Formula, Method, Result
fcc Cu(111) deposited on monoclinic Li₃TaO₄(001), r2SCAN+rVV10, shortest nearest-neighbour distance across the interface 2.11 angstrom; interface dipole barrier 1.20 eV
"fcc Pd(100) deposited on cubic BaZrO₃(100), lattice match 2", r2SCAN+rVV10, shortest nearest-neighbour distance across the interface 2.30 angstrom; interface dipole barrier 1.64 eV
Im-3m Fe(110) on P41212 SiO2(100), r2SCAN+rVV10, shortest nearest-neighbour distance across the interface 2.02 angstrom
tetragonal V₃B₂(110) deposited on orthorhombic InOF(101), r2SCAN+rVV10, shortest nearest-neighbour distance across the interface 1.89 angstrom; interface dipole barrier 0.114 eV